Computed values

Within r2SCAN shifted to the HSE06 gap, RbV$_{5}$S$_{8}$ (Cm) is found to have a n(589 nm) at 18° from the a axis of 3.24, a refractive index n$_{b}$ at 589 nm of 3.51 and a refractive index (589 nm, 33° from c) of 3.81.
SrLa$_{2}$O$_{4}$ (Cmcm) was studied in r2SCAN shifted to the HSE06 gap, where its refractive index n along [100] at λ = 589 nm equals 2.01, its refractive index n$_{b}$ at 589 nm equals 2.00 and its refractive index for 589 nm light polarised parallel to the c-axis equals 1.95.
InGeWO$_{6}$ (P4$_{2}$nm) was studied in r2SCAN+U shifted to the HSE06 gap, where its ordinary refractive index at 589 nm equals 2.32 and its refractive index for 589 nm light polarised parallel to the c-axis equals 2.44.
Within r2SCAN+U shifted to the HSE06 gap, LiY2MoO6 (P21/c) is found to have a refractive index (589 nm, 24° from c) of 2.24, a refractive index n$_{b}$ at 589 nm of 2.33 and a n(589 nm) at 57° from the a axis of 2.54.
Li4GeS4 (Pnma) was studied in r2SCAN shifted to the HSE06 gap, where its refractive index n along [100] at λ = 589 nm equals 2.10, its refractive index n$_{b}$ at 589 nm equals 2.12 and its refractive index for 589 nm light polarised parallel to the c-axis equals 2.17.
CaNbF$_{6}$ (C2) was studied in r2SCAN shifted to the HSE06 gap, where its refractive index n$_{b}$ at 589 nm equals 1.51, its refractive index n along [100] at λ = 589 nm equals 1.52 and its refractive index for 589 nm light polarised parallel to the c-axis equals 1.53.
Within r2SCAN+rVV10 shifted to the HSE06 gap, C$_{14}$H$_{17}$N$_{3}$O$_{4}$ (P$\bar{1}$) is found to have a n(589 nm) at 27° from the a axis of 1.54, a real part of the refractive index at 589 nm with the electric field 34° off the b axis of 1.93 and a refractive index (589 nm, 53° from c) of 2.37.
Within r2SCAN+rVV10 shifted to the HSE06 gap, AsS2 (P-1) is found to have a real part of the refractive index at 589 nm with the electric field 31° off the b axis of 2.67, a refractive index (589 nm, 9° from c) of 3.36 and a 589 nm index of refraction with vibration direction approximately normal to (100) of 3.49.
Within r2SCAN shifted to the HSE06 gap, Cs$_{2}$Pd(N$_{3}$)$_{4}$ (P2$_{1}$/c) is found to have a RI (λ = 589 nm, ⊥ ab plane) of 1.61, a refractive index n along [100] at λ = 589 nm of 2.15 and a refractive index n$_{b}$ at 589 nm of 2.18.
C$_{10}$H$_{7}$ClN$_{2}$O$_{2}$ (P2$_{1}$) was studied in r2SCAN+rVV10 shifted to the HSE06 gap, where its refractive index (589 nm, 28° from c) equals 1.91, its refractive index n$_{b}$ at 589 nm equals 2.54 and its n(589 nm) at 20° from the a axis equals 2.62.
Na$_{4}$In$_{3}$AsS$_{8}$ (R$\bar{3}$m) was studied in r2SCAN shifted to the HSE06 gap, where its ordinary refractive index at 589 nm equals 2.89 and its refractive index for 589 nm light polarised parallel to the c-axis equals 2.62.
Within r2SCAN shifted to the HSE06 gap, GaGeO$_{3}$ (P$\bar{3}$1m) is found to have an ordinary refractive index at 589 nm of 1.89 and a refractive index for 589 nm light polarised parallel to the c-axis of 1.95.
Within r2SCAN shifted to the HSE06 gap, Cu$_{2}$GeTeS$_{2}$ (Imm2) is found to have a refractive index n along [100] at λ = 589 nm of 3.55, a refractive index n$_{b}$ at 589 nm of 4.28 and a refractive index for 589 nm light polarised parallel to the c-axis of 3.82.
Sr$_{2}$YBiO$_{6}$ (C2/m) was studied in r2SCAN shifted to the HSE06 gap, where its refractive index n$_{b}$ at 589 nm equals 2.01, its 589 nm index of refraction with vibration direction approximately normal to (100) equals 2.02 and its refractive index (589 nm, 9° from c) equals 2.03.
Within r2SCAN shifted to the HSE06 gap, Sc$_{2}$P$_{3}$N$_{7}$ (P$\bar{4}$2$_{1}$m) is found to have an ordinary refractive index at 589 nm of 2.26 and a refractive index for 589 nm light polarised parallel to the c-axis of 2.35.
Sr$_{2}$LaNpO$_{6}$ (P2$_{1}$/c) was studied in r2SCAN shifted to the HSE06 gap, where its refractive index (589 nm, 58° from c) equals 1.95, its refractive index n$_{b}$ at 589 nm equals 1.97 and its n(589 nm) at 23° from the a axis equals 1.98.
Within r2SCAN+rVV10 shifted to the HSE06 gap, YbAtF (P4/nmm) is found to have an ordinary refractive index at 589 nm of 2.18 and a refractive index for 589 nm light polarised parallel to the c-axis of 2.05.
Within r2SCAN shifted to the HSE06 gap, Rb$_{3}$BiPa$_{2}$O$_{9}$ (P$\bar{3}$m1) is found to have an ordinary refractive index at 589 nm of 2.18 and a refractive index for 589 nm light polarised parallel to the c-axis of 2.17.
Ca$_{8}$In$_{2}$SiN$_{4}$ (Ibam) was studied in r2SCAN shifted to the HSE06 gap, where its refractive index n along [100] at λ = 589 nm equals 2.61, its refractive index n$_{b}$ at 589 nm equals 3.16 and its refractive index for 589 nm light polarised parallel to the c-axis equals 2.46.
Within r2SCAN+rVV10 shifted to the HSE06 gap, Sb$_{2}$SeS$_{2}$ (R$\bar{3}$m) is found to have an ordinary refractive index at 589 nm of 5.98 and a refractive index for 589 nm light polarised parallel to the c-axis of 4.51.
Within r2SCAN+U+rVV10 shifted to the HSE06 gap, C$_{2}$H$_{9}$MnNO$_{7}$P$_{2}$ (Cc) is found to have a refractive index n$_{b}$ at 589 nm of 1.65, a 589 nm index of refraction with vibration direction approximately normal to (100) of 1.66 and a refractive index (589 nm, 7° from c) of 1.67.
Within r2SCAN shifted to the HSE06 gap, CoSbP (Pbca) is found to have a refractive index n along [100] at λ = 589 nm of 5.31, a refractive index n$_{b}$ at 589 nm of 5.29 and a refractive index for 589 nm light polarised parallel to the c-axis of 6.11.
Na$_{3}$CePr$_{2}$S$_{6}$ (C2/m) was studied in r2SCAN+rVV10 shifted to the HSE06 gap, where its RI (λ = 589 nm, ⊥ ab plane) equals 2.07, its refractive index n along [100] at λ = 589 nm equals 2.19 and its refractive index n$_{b}$ at 589 nm equals 2.19.
Within r2SCAN+U shifted to the HSE06 gap, Cs$_{2}$CoU$_{3}$O$_{12}$ (R$\bar{3}$m) is found to have an ordinary refractive index at 589 nm of 2.40 and a refractive index for 589 nm light polarised parallel to the c-axis of 2.64.